Formula  Case  Functional  Remark  Result
CH2C(C)CCHCHC(C)CCHO adsorbed on the Ru(0001) surface  -  optB88-vdW//rev-vdW-DF2  the same calculation in rev-vdW-DF2 missed its lab check  reaction energy to form it from the gases CH4, H2O and H2 10.88 eV
interstitial F in amorphous InGaZnO4 (cooled at 3 K/ps)  at a site where it rests at charge -1 as a fluoride ion, with F bonded to Ga at 1.99 Å, In at 2.19 Å, Fermi level at the conduction band minimum, against ½F2  HSE  a learned potential made the glass; not checked against measurements; one site in one model  formation energy at charge -1 -3.52 eV
CH3C(CH2)(CH3)N adsorbed on the Mo(110) surface  -  optB88-vdW//rev-vdW-DF2  the same calculation in rev-vdW-DF2 missed its lab check  reaction energy to form it from the gases CH4, NH3 and H2 1.10 eV
CCHC on C-precovered Rh(111) (4.0 C/nm²)  slab area 1.01 × 10⁻¹⁴ cm² per cell  rev-vdW-DF2  this method missed its lab check on clean surfaces; the layer rearranges into a higher form than its reference, and a lower one may exist  ΔE_form (ref. CH4(g) and H2(g)) 4.43 eV; change in adsorption energy relative to the clean surface (positive = weaker binding) 0.57 eV